Simulation summary

- wurtzite zinc(II) oxide, point defect Mn_Zn, charge +2, spin 3/2, about Cs symmetry, nucleus: Zn with 4 O at 1.93 to 2.15 Å, 3.27 Å from the atom with the most spin: HSE zinc-67 nuclear quadrupole coupling constant (NQCC) 31.4 MHz, EFG asymmetry parameter η 0.08, Voronoi spin population of the atom 0.002 electrons, site-projected net spin of s character (PAW sphere) 0.001 electrons, integrated p spin density inside the atomic PAW sphere 0.001 electrons, d contribution to the site's PAW-sphere spin magnetisation -0.001 electrons
- InGaZnO4 [P2/m], W on In's site next to a vacancy of In, Ga and Zn ordered in rows, charge +2, spin 1, on the In site with 6 O at a mean 2.19 Å and the In site with 6 O at a mean 2.19 Å, about C2 symmetry, nucleus: Zn with 5 O at 1.95 to 2.18 Å, 2.04 Å from the atom with the most spin, mean of 2 alike: HSE zinc-67 nuclear quadrupole coupling constant (NQCC) 8.88 MHz, EFG asymmetry parameter η 0.43, Voronoi spin population of the atom 0.011 electrons, site-projected net spin of s character (PAW sphere) -0.005 electrons, integrated p spin density inside the atomic PAW sphere -0.004 electrons, d contribution to the site's PAW-sphere spin magnetisation 0.019 electrons